{"formula": "GdCrTeO6", "sg": "P-31c", "case": "for T = 600 K", "xc": "r2SCAN+U", "phonon frequency at 50% of cumulative κ_lat (grain size 100 nm) [cm⁻¹]": 85, "phonon frequency at 90% of cumulative κ_lat (grain size 100 nm) [cm⁻¹]": 329}
{"formula": "NiTeO4", "sg": "P21/c", "case": "for T = 300 K", "xc": "r2SCAN+U", "phonon frequency at 50% of cumulative κ_lat (grain size 100 nm) [cm⁻¹]": 114, "phonon frequency at 90% of cumulative κ_lat (grain size 100 nm) [cm⁻¹]": 229}
{"formula": "yttrium indium selenide (YInSe3)", "sg": "R3m", "case": "for T = 600 K", "xc": "r2SCAN+rVV10", "phonon frequency at 50% of cumulative κ_lat (grain size 100 nm) [cm⁻¹]": 49, "phonon frequency at 90% of cumulative κ_lat (grain size 100 nm) [cm⁻¹]": 81}
{"formula": "Ba2CaAl2As4", "sg": "C2/m", "case": "at 300 K", "xc": "r2SCAN+rVV10", "phonon frequency at 50% of cumulative κ_lat (grain size 100 nm) [cm⁻¹]": 61, "phonon frequency at 90% of cumulative κ_lat (grain size 100 nm) [cm⁻¹]": 141}
{"formula": "manganese chromium vanadium selenide (MnCrVSe4)", "sg": "Cm", "case": "for T = 300 K", "xc": "DFT (r2SCAN)", "phonon frequency at 50% of cumulative κ_lat (grain size 100 nm) [cm⁻¹]": 65, "phonon frequency at 90% of cumulative κ_lat (grain size 100 nm) [cm⁻¹]": 130}
{"formula": "barium antimonide (Ba5Sb4)", "sg": "Cmce", "case": "for T = 300 K", "xc": "r2SCAN+rVV10", "phonon frequency at 50% of cumulative κ_lat (grain size 100 nm) [cm⁻¹]": 34, "phonon frequency at 90% of cumulative κ_lat (grain size 100 nm) [cm⁻¹]": 84}
{"formula": "TaOBr2Cl", "sg": "C2/m", "case": "for T = 600 K", "xc": "r2SCAN+rVV10", "phonon frequency at 50% of cumulative κ_lat (grain size 100 nm) [cm⁻¹]": 148, "phonon frequency at 90% of cumulative κ_lat (grain size 100 nm) [cm⁻¹]": 741}
{"formula": "Y3CuSiSe7", "sg": "P63", "case": "for T = 300 K", "xc": "DFT (r2SCAN)", "phonon frequency at 50% of cumulative κ_lat (grain size 100 nm) [cm⁻¹]": 39, "phonon frequency at 90% of cumulative κ_lat (grain size 100 nm) [cm⁻¹]": 127}
{"formula": "thallium gadolinium sulfide (TlGdS2)", "sg": "R-3m", "case": "for T = 300 K", "xc": "r2SCAN+rVV10", "phonon frequency at 50% of cumulative κ_lat (grain size 100 nm) [cm⁻¹]": 80, "phonon frequency at 90% of cumulative κ_lat (grain size 100 nm) [cm⁻¹]": 186}
{"formula": "IrPTe", "sg": "Pbca", "case": "at 300 K", "xc": "DFT (r2SCAN)", "phonon frequency at 50% of cumulative κ_lat (grain size 100 nm) [cm⁻¹]": 91, "phonon frequency at 90% of cumulative κ_lat (grain size 100 nm) [cm⁻¹]": 143}
{"formula": "magnesium zinc fluoride (Mg2ZnF6)", "sg": "Pnnm", "case": "for T = 300 K", "xc": "DFT (r2SCAN)", "phonon frequency at 50% of cumulative κ_lat (grain size 100 nm) [cm⁻¹]": 88, "phonon frequency at 90% of cumulative κ_lat (grain size 100 nm) [cm⁻¹]": 251}
{"formula": "copper aluminum chromium selenide (CuAl2Cr3Se8)", "sg": "R3m", "case": "for T = 600 K", "xc": "DFT (r2SCAN)", "phonon frequency at 50% of cumulative κ_lat (grain size 100 nm) [cm⁻¹]": 57, "phonon frequency at 90% of cumulative κ_lat (grain size 100 nm) [cm⁻¹]": 121}
{"formula": "lanthanum iron nitride (LaFeN2)", "sg": "P3121", "case": "for T = 600 K", "xc": "DFT (r2SCAN)", "phonon frequency at 50% of cumulative κ_lat (grain size 100 nm) [cm⁻¹]": 62, "phonon frequency at 90% of cumulative κ_lat (grain size 100 nm) [cm⁻¹]": 134}
{"formula": "manganese chromium oxide (Mn5CrO8)", "sg": "C2/m", "case": "for T = 300 K", "xc": "r2SCAN+U", "phonon frequency at 50% of cumulative κ_lat (grain size 100 nm) [cm⁻¹]": 93, "phonon frequency at 90% of cumulative κ_lat (grain size 100 nm) [cm⁻¹]": 264}
{"formula": "MgHgSn2P4", "sg": "I-4", "case": "at 300 K", "xc": "r2SCAN+rVV10", "phonon frequency at 50% of cumulative κ_lat (grain size 100 nm) [cm⁻¹]": 66, "phonon frequency at 90% of cumulative κ_lat (grain size 100 nm) [cm⁻¹]": 124}
{"formula": "barium strontium scandium oxide (Ba2SrSc2O6)", "sg": "I4/mmm", "case": "for T = 600 K", "xc": "DFT (r2SCAN)", "phonon frequency at 50% of cumulative κ_lat (grain size 100 nm) [cm⁻¹]": 87, "phonon frequency at 90% of cumulative κ_lat (grain size 100 nm) [cm⁻¹]": 372}
{"formula": "SrMn(PO4)2", "sg": "P-3", "case": "for T = 300 K", "xc": "r2SCAN+U", "phonon frequency at 50% of cumulative κ_lat (grain size 100 nm) [cm⁻¹]": 141, "phonon frequency at 90% of cumulative κ_lat (grain size 100 nm) [cm⁻¹]": 444}
{"formula": "Pr3WO6(BO3)", "sg": "P63", "case": "for T = 300 K", "xc": "DFT (r2SCAN)", "phonon frequency at 50% of cumulative κ_lat (grain size 100 nm) [cm⁻¹]": 54, "phonon frequency at 90% of cumulative κ_lat (grain size 100 nm) [cm⁻¹]": 181}
{"formula": "Ba2AgScO4", "sg": "P4/mmm", "case": "at 300 K", "xc": "DFT (r2SCAN)", "phonon frequency at 50% of cumulative κ_lat (grain size 100 nm) [cm⁻¹]": 103, "phonon frequency at 90% of cumulative κ_lat (grain size 100 nm) [cm⁻¹]": 357}
{"formula": "AlSiTe", "sg": "R-3m", "case": "for T = 600 K", "xc": "r2SCAN+rVV10", "phonon frequency at 50% of cumulative κ_lat (grain size 100 nm) [cm⁻¹]": 79, "phonon frequency at 90% of cumulative κ_lat (grain size 100 nm) [cm⁻¹]": 187}
{"formula": "Cu2(AsO4)Cl", "sg": "P21/m", "case": "for T = 300 K", "xc": "DFT (r2SCAN)", "phonon frequency at 50% of cumulative κ_lat (grain size 100 nm) [cm⁻¹]": 66, "phonon frequency at 90% of cumulative κ_lat (grain size 100 nm) [cm⁻¹]": 202}
{"formula": "copper nickel iron fluoride (CuNiFeF6)", "sg": "P42nm", "case": "for T = 300 K", "xc": "r2SCAN+U", "phonon frequency at 50% of cumulative κ_lat (grain size 100 nm) [cm⁻¹]": 85, "phonon frequency at 90% of cumulative κ_lat (grain size 100 nm) [cm⁻¹]": 209}
{"formula": "iron gallium iridium oxide (FeGaIrO6)", "sg": "P-31c", "case": "for T = 600 K", "xc": "r2SCAN+U", "phonon frequency at 50% of cumulative κ_lat (grain size 100 nm) [cm⁻¹]": 79, "phonon frequency at 90% of cumulative κ_lat (grain size 100 nm) [cm⁻¹]": 254}
{"formula": "lanthanum silver tin sulfide (La3AgSnS7)", "sg": "P63", "case": "for T = 600 K", "xc": "DFT (r2SCAN)", "phonon frequency at 50% of cumulative κ_lat (grain size 100 nm) [cm⁻¹]": 41, "phonon frequency at 90% of cumulative κ_lat (grain size 100 nm) [cm⁻¹]": 84}
{"formula": "YAlTiO5", "sg": "Pbam", "case": "at 600 K", "xc": "DFT (r2SCAN)", "phonon frequency at 50% of cumulative κ_lat (grain size 100 nm) [cm⁻¹]": 95, "phonon frequency at 90% of cumulative κ_lat (grain size 100 nm) [cm⁻¹]": 428}
{"formula": "FeScF6", "sg": "R-3", "case": "at 300 K", "xc": "r2SCAN+U", "phonon frequency at 50% of cumulative κ_lat (grain size 100 nm) [cm⁻¹]": 104, "phonon frequency at 90% of cumulative κ_lat (grain size 100 nm) [cm⁻¹]": 357}
{"formula": "sodium gadolinium oxide (NaGdO2)", "sg": "I41/amd", "case": "for T = 600 K", "xc": "DFT (r2SCAN)", "phonon frequency at 50% of cumulative κ_lat (grain size 100 nm) [cm⁻¹]": 80, "phonon frequency at 90% of cumulative κ_lat (grain size 100 nm) [cm⁻¹]": 316}
{"formula": "zircon-type ytterbium arsenate", "case": "for T = 300 K", "xc": "DFT (r2SCAN)", "phonon frequency at 50% of cumulative κ_lat (grain size 100 nm) [cm⁻¹]": 80, "phonon frequency at 90% of cumulative κ_lat (grain size 100 nm) [cm⁻¹]": 224}
{"formula": "HoAsS", "sg": "Pnma", "case": "for T = 600 K", "xc": "DFT (r2SCAN)", "phonon frequency at 50% of cumulative κ_lat (grain size 100 nm) [cm⁻¹]": 92, "phonon frequency at 90% of cumulative κ_lat (grain size 100 nm) [cm⁻¹]": 187}
{"formula": "zinc scandium aluminum oxide (ZnScAlO4)", "sg": "Imma", "case": "for T = 600 K", "xc": "DFT (r2SCAN)", "phonon frequency at 50% of cumulative κ_lat (grain size 100 nm) [cm⁻¹]": 102, "phonon frequency at 90% of cumulative κ_lat (grain size 100 nm) [cm⁻¹]": 278}
{"formula": "strontium erbium oxide (SrEr2O4)", "sg": "Pnma", "case": "for T = 300 K", "xc": "DFT (r2SCAN)", "phonon frequency at 50% of cumulative κ_lat (grain size 100 nm) [cm⁻¹]": 83, "phonon frequency at 90% of cumulative κ_lat (grain size 100 nm) [cm⁻¹]": 163}
{"formula": "SiP2O7 (silicon pyrophosphate)", "sg": "P21/c", "case": "for T = 300 K", "xc": "DFT (r2SCAN)", "phonon frequency at 50% of cumulative κ_lat (grain size 100 nm) [cm⁻¹]": 159, "phonon frequency at 90% of cumulative κ_lat (grain size 100 nm) [cm⁻¹]": 394}